Computed values

According to r²SCAN, YAu6Si2 (P4/mmm) has an interband ε2 (0.5 eV) of 102, an interband ε2 (0.75 eV) of 44, an interband ε2 (1 eV) of 29, an interband ε2 (1.25 eV) of 26, an interband ε2 (1.5 eV) of 21 and an interband ε2 (2 eV) of 13.

According to r2SCAN shifted to the HSE06 gap, Tc$_2$Ba$_4$Na$_2$O$_{11}$ (Amm2) has a refractive index at 589 nm (along a) of 0.80, a refractive index at 589 nm (along b) of 1.56 and a refractive index at 589 nm (along c) of 1.21.

According to r2SCAN+rVV10, Pb5Cu2(CO3)(SO4)3(OH)6 (Pmn21) has a hole mass (along c) of 2.8 m_e and a hole mass (along b) of 8.9 m_e.

At the HSE06 level, HfMnF$_6$ (C2/m) shows a sizes of the largest moments within atomic spheres (Mn) of 4.24 μB.